First-principles data

According to GGA-PBE, 2H-silicon carbide (wurtzite starting geometry) (remark: doubtful: it includes the strain energy of another functional's geometry) has an energy relative to the P63mc (form 1) phase of 4.66 meV/atom. At the PET-OMat-S (machine-learned potential) level, 15R-ZnS [R3m] shows an energy relative to the P63mc (form 1) phase of 1.00 meV/atom.